First-principles data

Within G₀W₀@r²SCAN, Sr4Sm4Ga3AlO16 (#2) (against: CdTe) (remark: 4f levels left out) is found to have a bandgap calculated with G0W0 of 6.27 eV.
Within r²SCAN, LiMgGeSe3 (P-31m) is found to have an average volume per atom of 21.9 Å³ per atom.